formula & space group & method & result \\
\hline
TlVO$_{3}$ & Pbcm & r2SCAN & electron occupation of the 2p subshell per oxygen atom 4.7; normalized first moment of the occupied O 2p projected density of states about the VBM -2.19 eV \\
UTl₂Cl₅F & Cm, #8 & r2SCAN+rVV10 & electron occupation of the 5f subshell per uranium atom 2.8; normalized first moment of the occupied U 5f projected density of states about the VBM -1.04 eV; electron occupation of the 3p subshell per chlorine atom 5.3; normalized first moment of the occupied Cl 3p projected density of states about the VBM -3.41 eV; electron occupation of the 2p subshell per fluorine atom 5.4; normalized first moment of the occupied F 2p projected density of states about the VBM -5.75 eV \\